DFT results

TiSi (Pnma), 0.2 at.% excess Ti | PBEsol + transition-state theory with r2SCAN vibrations (remark: the same calculation in r2SCAN missed its lab check on diffusion in compounds; leaves out a mechanism that could be faster; a lower path may exist) | -d ln D/d(1/kBT) at 300 °C, D being the net-transport (not tracer) diffusivity of Si along b: 1.42 eV | log₁₀ of the b-axis Si diffusivity for net mass transport (not the tracer diffusivity) in cm²/s at 100 °C: -22.6 | log₁₀ of the b-axis Si diffusivity for net mass transport (not the tracer diffusivity) in cm²/s at 300 °C: -15.9 | log₁₀ of the b-axis Si diffusivity for net mass transport (not the tracer diffusivity) in cm²/s at 400 °C: -14.0
Rh2Si (No. 62), Rh excess of 0.2 at.% | PBEsol + transition-state theory with r2SCAN vibrations (remark: the same calculation in r2SCAN missed its lab check on diffusion in compounds; a lower path may exist) | -d ln D/d(1/kBT) at 300 °C, D being the net-transport (not tracer) diffusivity of Si along b: 3.20 eV | log₁₀ of the b-axis Si diffusivity for net mass transport (not the tracer diffusivity) in cm²/s at 100 °C: -47.5 | log₁₀ of the b-axis Si diffusivity for net mass transport (not the tracer diffusivity) in cm²/s at 300 °C: -32.6 | log₁₀ of the b-axis Si diffusivity for net mass transport (not the tracer diffusivity) in cm²/s at 400 °C: -28.4